{"formula": "OH-terminated amorphous SiO₂ (4.1 OH nm⁻²)", "case": "band of the symmetric Si-Cl stretch of Cl bonded to Si (one mode per cell) at the reacting site before the step O-H* + O-SiCl3* → (O)2SiCl2* + HCl (earlier: SiCl4 binds at O-H and loses Cl as HCl), simulation cell of 1.5 nm²", "xc": "r²SCAN+rVV10", "remark": "one small patch, and a learned potential made the glass", "average interatomic distance in the bonds that stretch [Å]": 2.022, "bond-parallel Cartesian force constant k∥ between the two bonded atoms [eV/Å²]": 16.2}
{"formula": "AlN(101̄0) with 1 ML NH₂ atop surface Al and 1 ML H atop surface N (one per site)", "case": "band of the symmetric Si-C stretch of CH3 bonded to Si (mixed with the Al-N stretch of NH bonded to Al and Si; Si-N stretch of NH bonded to Al and Si; the lower in wavenumber of 2 such; one mode per cell) at the reacting site after the step N-H* + SiMe3(NMe2) → N-SiMe3* + HNMe2, simulation cell of 0.9 nm²", "xc": "r²SCAN+rVV10", "remark": "the product may have lower forms", "average interatomic distance in the bonds that stretch [Å]": 1.880, "bond-parallel Cartesian force constant k∥ between the two bonded atoms [eV/Å²]": 14.0}
{"formula": "pristine Ru(0001)", "case": "band of the antisymmetric Ru-N stretch of N bonded to C and three Ru (2 modes per cell) at the reacting site after the step NMe2* → NMe* + CH3* (earlier: NMe2 is adsorbed alone), simulation cell of 1.0 nm²", "xc": "r²SCAN+rVV10", "remark": "the product may have lower forms", "average interatomic distance in the bonds that stretch [Å]": 2.011, "bond-parallel Cartesian force constant k∥ between the two bonded atoms [eV/Å²]": 9.7, "contribution of the assigned motion to the band [%]": 78}
{"formula": "hydroxylated m-ZrO₂(1̄11) with 4.5 bridging OH/nm²", "case": "band of the O-H stretch of weakly hydrogen-bonded OH bonded to Zr (one mode per cell) at the reacting site after the step O-HfCl3* + H2O → O-HfCl2(OH)* + HCl (earlier: HfCl4 binds at O-H and loses Cl as HCl), simulation cell of 1.3 nm²", "xc": "rev-vdW-DF2", "remark": "the product may have lower forms", "average interatomic distance in the bonds that stretch [Å]": 0.975}
{"formula": "hydroxylated α-Al₂O₃(0001) surface with 15.3 bridging OH groups per nm²", "case": "band of the Mo-F stretch of F bonded to Mo (mixed with the Al-O stretch of OH bonded to two Al; one mode per cell) at the reacting site before the step O-H* + (O)2MoF4* → (O)3MoF3* + HF (earlier: MoF6 binds at O-H and loses F as HF, then the grafted group loses F as HF to another O-H), simulation cell of 1.4 nm²", "xc": "r²SCAN+rVV10", "average interatomic distance in the bonds that stretch [Å]": 1.911, "bond-parallel Cartesian force constant k∥ between the two bonded atoms [eV/Å²]": 15.5}
{"formula": "adsorbate-free Si(001)-(2x1)", "case": "band of the Si-H stretch of SiH bonded to Ge and two Si (one mode per cell) at the reacting site after the step Ge2H6(g) → Ge2H5* + H* (at the two atoms of one dimer (bare Si and bare Ge)), simulation cell of 2.4 nm²", "xc": "r²SCAN+rVV10", "remark": "the product may have lower forms", "average interatomic distance in the bonds that stretch [Å]": 1.493, "bond-parallel Cartesian force constant k∥ between the two bonded atoms [eV/Å²]": 16.1}
{"formula": "amorphous InGaZnO4 with 6.9 OH per nm²", "case": "band of the symmetric Sn-C stretch of CH3 bonded to Sn (one mode per cell) at the reacting site after the step O-SnMe3* + H2O → O-SnMe2(OH)* + CH4 (earlier: SnMe4 binds at O-H and loses Me as CH4), 1.2 nm² cell", "xc": "r²SCAN+rVV10", "remark": "one small patch, and a learned potential made the glass; the product may have lower forms", "average interatomic distance in the bonds that stretch [Å]": 2.131, "bond-parallel Cartesian force constant k∥ between the two bonded atoms [eV/Å²]": 11.2}
{"formula": "hydroxylated monoclinic HfO₂(1̄11) slab carrying 2.3 bridging and 2.3 terminal OH groups per square nanometer", "case": "band of the Hf-O stretch of O bonded to Hf and Mo (mixed with the Mo-O stretch of O bonded to three Hf and Mo; the higher in wavenumber of 2 such; one mode per cell) at the reacting site after the step O-MoO2Cl* + H2O → O-MoO2(OH)* + HCl (earlier: MoO2Cl2 binds at O-H and loses Cl as HCl), simulation cell of 1.3 nm²", "xc": "rev-vdW-DF2", "remark": "the product may have lower forms", "average interatomic distance in the bonds that stretch [Å]": 2.207}
{"formula": "pristine Mo(110)", "case": "band of the C-C stretch of CH2 bonded to C and two Mo (mixed with the wag of CH2 bonded to C and two Mo; one mode per cell) at the reacting site after the step Et* → CH2=CH2* + H* (earlier: Et is adsorbed alone), simulation cell of 1.1 nm²", "xc": "rev-vdW-DF2", "remark": "the product may have lower forms", "average interatomic distance in the bonds that stretch [Å]": 1.502}
{"formula": "β-Si₃N₄(0001) surface terminated with 6.0 NH₂ and 6.0 NH per nm²", "case": "band of the N-H stretch of hydrogen-bonded NH2 bonded to Si (the higher in wavenumber of 2 such; one mode per cell) at the reacting site before the step N-Hf(NH2)(NMe2)2* + NH3 → N-Hf(NH2)2(NMe2)* + HNMe2 (earlier: Hf(NMe2)4 binds at N-H and loses NMe2 as HNMe2, then NH3 replaces the grafted group's NMe2 with NH2, releasing HNMe2), simulation cell of 1.5 nm²", "xc": "rev-vdW-DF2", "average interatomic distance in the bonds that stretch [Å]": 1.021}
{"formula": "pristine Ir(111)", "case": "band of the Ir-O stretch of O bonded to Ir and Mo (mixed with the Mo-Cl stretch of Cl bonded to Ir and Mo; one mode per cell) at the reacting site after the step MoO2Cl2 → MoOCl2* + O*, simulation cell of 1.0 nm²", "xc": "DFT (PBEsol)", "remark": "the product may have lower forms", "average interatomic distance in the bonds that stretch [Å]": 2.129}